Simulation summary

am-InGaZnO4, O atom (neighbours Ga at 1.85 Å (which has 5 O), Zn at 2.02 Å (4 O), In at 2.09 Å (4 O); 3.32 Å from the defect) at an O vacancy holding two H (charge 0; as two H on metals; the missing O was bonded to 2 In and 1 Ga; nearest metals In at 2.0 Å, Ga at 2.0 Å, In at 2.9 Å, Ga at 3.6 Å and Ga at 3.9 Å) / r2SCAN (remark: not checked against measurements; a learned potential made the glass; includes a lasting rearrangement of the glass; with the core hole its sign may differ) / initial-state O 1s binding-energy shift (relative to its element's mean in the defect-free film): -0.33 eV / initial-state O 1s binding-energy shift (relative to the same atom without the defect): 0.55 eV
a-In-Ga-O (cation ratio In:Ga = 1:1), O atom (bonded to 1 In and 2 Ga; 2.79 Å from the defect) at an O vacancy holding two H (charge +2; as one H on metal and a hydroxyl; the missing O was bonded to 1 In and 2 Ga; nearest metals Ga at 1.8 Å, Ga at 1.9 Å, In at 2.4 Å, Ga at 3.4 Å and In at 3.8 Å) / r2SCAN (remark: not checked against measurements; a learned potential made the glass; without the cell's charged background, about 0.2 eV higher per unit of positive charge; with the core hole its sign may differ) / initial-state O 1s binding-energy shift (relative to its element's mean in the defect-free film): 0.46 eV / initial-state O 1s binding-energy shift (relative to the same atom without the defect): 0.32 eV
a-In-Ga-O (cation ratio In:Ga = 1:5), O atom (bonded to 1 In and 2 Ga; 3.51 Å from the defect) at an O vacancy (charge +2; the missing O was bonded to 3 Ga; nearest metals Ga at 1.7 Å, Ga at 2.1 Å, Ga at 2.2 Å, Ga at 2.4 Å and Ga at 3.2 Å) / r2SCAN (remark: not checked against measurements; a learned potential made the glass; without the cell's charged background, about 0.2 eV higher per unit of positive charge; with the core hole its sign may differ) / initial-state O 1s binding-energy shift (relative to its element's mean in the defect-free film): 0.39 eV / initial-state O 1s binding-energy shift (relative to the same atom without the defect): -0.18 eV
amorphous In-Ga-Zn oxide (In:Ga:Zn = 2:1:1), O atom (neighbours Ga at 1.90 Å (which has 4 O), In at 2.12 Å (5 O), In at 2.29 Å (6 O), In at 2.32 Å (5 O)), defect-free, quenched sample 5 / r2SCAN (remark: not checked against measurements; a learned potential made the glass) / initial-state O 1s binding-energy shift (relative to its element's mean in the defect-free film): 0.43 eV
a-In–Ga–Zn–O with cation ratio In:Ga:Zn = 1:1:2, O atom (bonded to 1 In, 1 Ga and 1 Zn; to 1 In, 1 Ga and 2 Zn without the defect; 1.61 Å from the defect) at interstitial H (charge +1; as a hydroxyl; nearest metals Zn at 2.3 Å, Ga at 2.4 Å, Ga at 2.7 Å, Zn at 2.9 Å and Zn at 3.1 Å) / r2SCAN (remark: not checked against measurements; a learned potential made the glass; includes a lasting rearrangement of the glass; without the cell's charged background, about 0.2 eV higher per unit of positive charge; with the core hole its sign may differ) / initial-state O 1s binding-energy shift (relative to its element's mean in the defect-free film): 0.06 eV / initial-state O 1s binding-energy shift (relative to the same atom without the defect): 0.14 eV
a-In–Ga–Zn–O with cation ratio In:Ga:Zn = 2:2:1, O atom (bonded to 1 In and 2 Ga; 1.77 Å from the defect) at interstitial H (charge -1; as a hydroxyl; nearest metals Ga at 2.3 Å, In at 2.4 Å, In at 2.4 Å, Zn at 2.5 Å and Ga at 2.5 Å) / r2SCAN (remark: not checked against measurements; a learned potential made the glass; it may ionize in a larger cell; metals trap two of the electrons, and in HSE06 such forms are almost never as stable as charge +1; without the cell's charged background, about 0.2 eV higher per unit of positive charge; with the core hole its sign may differ) / initial-state O 1s binding-energy shift (relative to its element's mean in the defect-free film): 0.32 eV / initial-state O 1s binding-energy shift (relative to the same atom without the defect): 0.08 eV